{"formula": "rutile-type SiO₂", "xc": "SevenNet-l3i5 (machine-learned potential)", "relative energy E_rel (reference: Ama2 structure) [meV per atom]": 198.3}
{"formula": "ordered W₀.₅Mo₀.₅", "sg": "Cmmm, No. 65", "xc": "DFT-LDA", "remark": "doubtful: it includes the strain energy of another functional's geometry", "relative energy E_rel (reference: Ama2 structure) [meV per atom]": -100.1}